Calculations on an O atom (bonded to 1 In, 1 Ga and 1 Zn; 3.85 Å from the defect) at an O vacancy holding one H (charge -1; as H on metal; the missing O was bonded to 1 In and 2 Ga; nearest metals Ga at 1.7 Å, Ga at 1.8 Å, In at 2.5 Å, Ga at 3.4 Å and Zn at 3.4 Å) in amorphous InGaZnO4 generated with a cooling rate of 270 K/ps with LAK on r2SCAN geometries (remark: such values missed their lab check; a learned potential made the glass; metals trap two of the electrons, and in HSE06 such forms are almost never as stable as charge +1; includes a lasting rearrangement of the glass) yield a quadrupole coupling C_Q of ¹⁷O of 4.85 MHz.